| crystal | symmetry | functional | result |
|---|---|---|---|
| Pt$_9$Ca$_3$GeB$_2$ | P$\bar{3}$m1 | r²SCAN | unscreened plasma energy of free electrons 3.60 eV; least unscreened plasma energy over polarisations 3.48 eV; lowest plasmon 12.61 eV; sunlight absorbed by an opaque piece 43 %; daylight through a 10 nm film 19 %; width of hyperbolic range 0.00 eV |
| MgSbS$_2$Cl | C2/m | HSE06 | calculated least direct gap 2.85 eV; calculated band gap with spin-orbit coupling 2.70 eV; calculated least direct gap with spin-orbit coupling 2.79 eV |
| GaPt$_9$Y$_3$B$_2$ | P$\bar{3}$m1 | r²SCAN | energy of formation -0.94 eV/atom |
| Co$_9$Mn$_2$Sc | R$\bar{3}$m | r²SCAN | resistivity times mean free path along worst axis 14.0 ×10⁻¹⁶ Ω m²; spin polarisation of current 62 % |